Computed values

Task: estimate the r²SCAN result for a (001) slab of monoclinic GeN$_2$Sr (space group No. 14) (t$_{film}$ = 5.2 Å).
Answer: ionization energy 3.40 eV

Q: What does r²SCAN give for a niobium-on-tantalum substitution (site 1 of 4) in trigonal C$_4$SiTa$_4$Ti$_3$ (space group No. 156) (sublattice concentration 1/16)?
A: The density of states within about 0.4 eV of the Fermi level is 0.459 states/eV per atom.